We ran HSE06+D3(BJ) on a neutral Po_Sc center in ScPoBr (space group Pmmn) (24 atoms/cell) and found that its calculated largest gap near EF is 0.217 eV, its calculated E_LUMO − E_HOMO is 0.217 eV and its maximum site-projected spin moment is 0.365 μB.